Calculations on a missing O atom adjacent to a F dopant on an O site in low quartz (SiO2) (charge 0, spin 1/2, about C1 symmetry, nucleus: O with 2 Si at 1.61 to 1.62 Å, 3.41 Å from the atom with the most spin) with HSE06 yield a smallest-magnitude principal value of the ¹⁷O hyperfine tensor of -30.5 MHz, a ¹⁷O principal hyperfine coupling constant (middle by magnitude) of -30.9 MHz, a largest-magnitude principal value of the ¹⁷O hyperfine tensor of -37.9 MHz and an A_iso^core(¹⁷O) of 1.13 MHz.